Calculated properties

yttrium copper telluride (YCuTe$_2$) [P3m1], temperature: 600, bands: hse06, carriers: electrons, doping: 19; derived from AMSET without the carriers' screening of phonons (r2SCAN's bands fitted to HSE06's, with spin-orbit coupling), and from the phonons' Boltzmann equation (r2SCAN+rVV10); peak figure of merit with electrons at 600 K for the lattice scaled from 300 K: 0.763
MgZnS2 [P-4m2]; derived from AMSET without the carriers' screening of phonons (r2SCAN's bands fitted to HSE06's, with spin-orbit coupling), and from the phonons' Boltzmann equation (r2SCAN); peak figure of merit with electrons at 600 K for the lattice scaled from 300 K: 0.0221
chalcopyrite MgSiAs2 [I-42d]; derived from AMSET without the carriers' screening of phonons (r2SCAN's bands fitted to HSE06's, with spin-orbit coupling), and from the phonons' Boltzmann equation (r2SCAN); peak figure of merit with electrons at 600 K for the lattice scaled from 300 K: 0.101
sodium bismuth telluride (NaBiTe$_2$) [R$\bar{3}$m]; derived from AMSET without the carriers' screening of phonons (r2SCAN's bands fitted to HSE06's, with spin-orbit coupling), and from the phonons' Boltzmann equation (r2SCAN+rVV10); peak figure of merit with electrons at 600 K for the lattice scaled from 300 K: 0.307
copper magnesium aluminum selenide (CuMg$_2$AlSe$_4$) [I$\bar{4}$2m]; derived from AMSET without the carriers' screening of phonons (r2SCAN's bands fitted to HSE06's, with spin-orbit coupling), and from the phonons' Boltzmann equation (r2SCAN+rVV10); peak figure of merit with electrons at 600 K for the lattice scaled from 300 K: 0.092
lithium indium aluminum selenide (Li$_2$InAlSe$_4$) [I$\bar{4}$]; derived from AMSET without the carriers' screening of phonons (r2SCAN's bands fitted to HSE06's, with spin-orbit coupling), and from the phonons' Boltzmann equation (r2SCAN+rVV10); peak figure of merit with electrons at 600 K for the lattice scaled from 300 K: 0.053
Cu$_2$SiS$_3$ [Cmc2$_1$]; derived from AMSET without the carriers' screening of phonons (r2SCAN's bands fitted to HSE06's, with spin-orbit coupling), and from the phonons' Boltzmann equation (r2SCAN); peak figure of merit with electrons at 600 K for the lattice scaled from 300 K: 0.365
Mg$_2$ZnSe$_2$S [Cmc2$_1$]; derived from AMSET without the carriers' screening of phonons (r2SCAN's bands fitted to HSE06's, with spin-orbit coupling), and from the phonons' Boltzmann equation (r2SCAN+rVV10); peak figure of merit with electrons at 600 K for the lattice scaled from 300 K: 0.0395